DFT results

1. CH₂(ads) → CH(ads) + H(ads) on Si-terminated RhSi(011) (MnP type, axes b < a < c): harmonic transition-state theory on rev-vdW-DF2 (remark: this method missed its lab check on barriers) decadic logarithm of the forward rate coefficient in s⁻¹ at 200 °C 0.3, decadic logarithm of the forward rate coefficient in s⁻¹ at 300 °C 2.5, decadic logarithm of the forward rate coefficient in s⁻¹ at 400 °C 4.1, common logarithm of the rate constant of the back reaction in s⁻¹ per site, at 300 °C and unit coverages 8.2